Simulation summary

HSE06-D3(BJ)//r2SCAN+rVV10 predicts that the reaction O-H* + B2H6 → O-B2H5* + H2 (first ligand exchange) on α-cristobalite SiO2(101) with 4.9 single silanols per nm² (1.63 nm² cell) (remark: not checked against measurements; other bonds change too) has an energy of the separated products relative to the separated reactants of 0.12 eV, an E(adsorbed products) − E(separated reactants), before desorption of 0.02 eV and a desorption energy E$_{des}$ (gaseous product) of 0.10 eV.
r2SCAN+rVV10//rev-vdW-DF2 predicts that the reaction PH3* → PH2* + H* on Ir(111) (remark: not checked against measurements) has a reaction energy with each species adsorbed separately of -0.91 eV.
optB88-vdW//rev-vdW-DF2 predicts that Br atom transfer from adsorbed TaBr$_4$ to the Si-terminated TaSi$_2$(10$\bar{1}$2) surface, leaving TaBr$_3$* (remark: this method puts whole depositions too far uphill; the surface itself rearranges) has a reaction energy with each species adsorbed separately of -0.59 eV.
optB88-vdW//r2SCAN+rVV10 predicts that the reaction RuCpEt(CO)2 → Ru(C5H5)Et(CO)* + CO* (RuCpEt(CO)2 = dicarbonyl(cyclopentadienyl)(ethyl)ruthenium) at a full inhibitor layer of acetylacetone (enol) (bound by Hacac → C5H7O2* + ½ H2; 2.5 per nm²) on bare Ru(0001) surface (1.57 nm² supercell) (remark: not checked against measurements; the inhibitors move aside, over an unknown barrier) has an energy of the adsorbed products relative to the separated reactants of -0.27 eV.